AM05 run on hexagonal Cu1 La3 Pb1 Se7 (P63) (remark: doubtful: it includes the strain energy of another functional's geometry) finished: E_form = -1.35 eV/atom
hybrid DFT (HSE06) run on rhombohedral Cu3 In2 Sn3 (R-3m), constrained to the Ag3In2Sn3 lattice (remark: doubtful: it relaxed to a cell whose proportions differ from the given one's by over 8%) finished: average DOS within approximately ±0.2 eV of the Fermi level = 0.318 states/eV per atom